| Crystal | System | Functional | Remark | Number of free holes per dopant atom |
|---|---|---|---|---|
| Si3Ge (P-4m2) with Al on 1.56% of the Ge sites (1.9×10²⁰ cm⁻³) | ordered alloy, periodic array of neutral dopants, at the undoped r2SCAN lattice, no spin-orbit coupling | TASK on r2SCAN geometries | not checked against measurements | 1 |
| Ge-doped InP (F-43m, 6.1×10²⁰ cm⁻³, 3.12% of P sites substituted) | periodic doping, neutral charge state, lattice vectors held at pristine r2SCAN+rVV10 values, SOC off | TASK on r2SCAN geometries | not checked against measurements | 1 |